First-principles data

With HSE06-D3(BJ)//r2SCAN+rVV10, we obtain for the reaction O-H* + AlMe2(OiPr) → O-AlMe(OiPr)* + CH4 (first ligand exchange) on chlorinated α-Al2O3(0001), with 5.1 terminal Cl and 5.1 bridging OH per nm² (1.37 nm² cell) (remark: not checked against measurements) a reactant adsorption energy (negative if bound) of -1.43 eV, a reaction energy ΔE, separated reactants → separated products of -2.40 eV, a best-site reaction energy including product desorption, from separated reactants to separated products (best of the sites found) of -2.87 eV, a pre-desorption reaction energy, from separated reactants to adsorbed products of -2.51 eV and an energy required to desorb the gaseous product of 0.11 eV.
Calculations on the dissociation of adsorbed HCOOH into adsorbed HCOO and H on Mo(321) with 2.4 preadsorbed Cp ligands per nm² (in-plane cell area 1.67 nm²) with harmonic transition-state theory on rev-vdW-DF2 (remark: this method missed its lab check on clean surfaces' barriers; the layer has a lower arrangement that the search missed) yield a log10 of the rate constant of the forward reaction in s⁻¹ at 200 °C of 11.7, a log10 of the rate constant of the forward reaction in s⁻¹ at 300 °C of 12.0, a log10 of the rate constant of the forward reaction in s⁻¹ at 400 °C of 12.2 and a common logarithm of the rate constant of the back reaction in s⁻¹ per site, at 300 °C and unit coverages of -0.1.
Calculations on an extra F atom in amorphous Ru80P20 (in one cell, at the most stable site, with nearby atoms Ru 2.17, Ru 2.25, Ru 2.45, Ru 2.47 Å away) with r2SCAN (remark: a most stable site has a host atom moved to another place, and a lower one may have been missed; a learned potential made the glass) yield a Bader atomic charge q(F) of -0.72 e, an approximate partial volume of F of 13.1 Å³ and a maximum host-atom displacement (Ru atom) of 2.39 Å.
Calculations on an In atom (bonded to 5 O at 2.08 to 2.25 Å) in amorphous phase of In-Ga-Zn-O with 2:1:2 cation stoichiometry (pristine, quenched model 6) with r2SCAN with semicore states (remark: such values missed their lab check, which had only other elements; a learned potential made the glass) yield a ¹¹⁵In C_Q of 146 MHz.
Calculations on an O atom (bonded to 1 In and 2 Ga; 3.63 Å from the defect) at interstitial H (charge -1; as H on metal; nearest metals Ga at 1.8 Å, In at 2.1 Å, Ga at 2.5 Å, Zn at 2.6 Å and Ga at 2.6 Å) in amorphous phase of In-Ga-Zn-O with 1:3:2 cation stoichiometry with HSE06 on r2SCAN geometries (remark: such values missed their lab check; a learned potential made the glass; usually not the lowest form at this charge) yield a ¹⁷O C_Q of 5.16 MHz.
With G0W0@ωB97X-D3(BJ)//ωB97X-D3(BJ), we obtain for gaseous Ti(NMe2)2(OH) (name: bis(dimethylamido)(hydroxo)titanium) (remark: not checked against measurements) an electron binding energy of occupied level 19, numbered downward from the highest with degenerate levels taken together of 29.4 eV.
Calculations on Zn diffusion in bulk Ir with PBEsol (remark: the same calculation in r2SCAN missed its lab check) yield an overall diffusion activation energy (migration plus any defect formation) of 4.43 eV.
With r2SCAN, we obtain for a Ga atom (bonded to 5 O; 3.24 Å from the defect) at an O vacancy (charge 0; the missing O was bonded to 3 In and 1 Zn; nearest metals In at 1.9 Å, In at 2.2 Å, Zn at 2.5 Å, In at 2.6 Å and Ga at 3.2 Å) in amorphous phase of In-Ga-Zn-O with 4:1:1 cation stoichiometry (remark: not checked against measurements; a learned potential made the glass; with the core hole its sign may differ) a ΔEB(Ga 1s, initial state) with respect to the pristine-film Ga average of -0.30 eV and a Ga 1s binding energy shift without final-state effects, relative to the same atom in the absence of the defect of -0.02 eV.